Computed values

According to PBEsol, In2AlBAs4 in Amm2 (biaxial ε∥ = +1.5%, (001) plane) has an atomic volume of 23.0 Å³/atom. At the HSEsol level, L12 Mn3Ge (biaxial ε∥ = -1%, (001) plane) (remark: doubtful) shows a strain energy per atom of 1.017 meV/atom and an average in-plane normal stress (+ tensile, − compressive) of -0.966 GPa. According to PET-OMat-S (machine-learned potential), TiSi4C5 in Cm has a GH of 72.38 GPa, a Young's modulus E in the Hill approximation of 184.8 GPa, a ν_VRH of 0.277, a speed of sound (longitudinal, polycrystalline) of 8.489 km s⁻¹, a S-wave velocity of the polycrystalline material of 4.718 km s⁻¹ and a Debye temperature ΘD from the average sound velocity of 698.2 K. At the Stillinger-Weber (force field) level, ordered CdS0.25Se0.75 in Pm (ε_biax = +1.6% in the (001) plane, all other strains zero) shows a strain energy per atom of 5.685 meV/atom and an average in-plane normal stress (+ tensile, − compressive) of 2.043 GPa.